Computed values

1. Ag₂La₂O₅ [C2/m], -1.5% (100) biaxial strain: DFT-PBEsol lowest zone-center optical phonon frequency (negative if imaginary) 66.75 cm-1
2. PdCo₂FeN [P4/mmm], strained +2.25% in shear between [110] and [001]: DFT-HSE06 lowest zone-center optical phonon frequency (negative if imaginary) 153.0 cm-1
3. Mg₃ZnS₃Se [R3m], +0.5% (112̄0) biaxial strain: DFT-PBEsol lowest zone-center optical phonon frequency (negative if imaginary) 39.62 cm-1, ⟨ε∞⟩ 4.787, direction-averaged n(0) 2.188
4. Al₂GaYN₄ [Pmm2], +1.2% uniaxial strain parallel to [010]: DFT-HSE06 lowest zone-center optical phonon frequency (negative if imaginary) 134.3 cm-1
5. In4GaP3As2 [R3m], +1.5% uniaxial strain along [11-20]: DFT-PBEsol lowest zone-center optical phonon frequency (negative if imaginary) 33.02 cm-1
6. ZrSn₂Se₆ [R3̄], -3.6% (0001) biaxial strain: rVV10 lowest zone-center optical phonon frequency (negative if imaginary) -44.47 cm-1
7. GaScN₂ [R3̄m]: DFT-PBEsol lowest zone-center optical phonon frequency (negative if imaginary) 109.3 cm-1
8. TaNbWMo [I4/mmm], -1% biaxial strain in the (001) plane: DFT-PBEsol lowest zone-center optical phonon frequency (negative if imaginary) 124.6 cm-1
9. Al₂RhFe [P4/mmm]: DFT-HSE06 lowest zone-center optical phonon frequency (negative if imaginary) 167.4 cm-1
10. HfZrCoNi [Amm2], +2% biaxial strain in the (001) plane, other dimensions held: DFT-PBEsol lowest zone-center optical phonon frequency (negative if imaginary) 108.6 cm-1
11. YLi₂NaSb₂ [P3̄m1]: MACE-MPA-0 (machine-learned potential) lowest zone-center optical phonon frequency (negative if imaginary) 86.99 cm-1
12. PtMn₂Ge [P4/mmm], uniaxial strain ∥ [100]: -3.6%, transverse dimensions constant: DFT-PBEsol lowest zone-center optical phonon frequency (negative if imaginary) 137.9 cm-1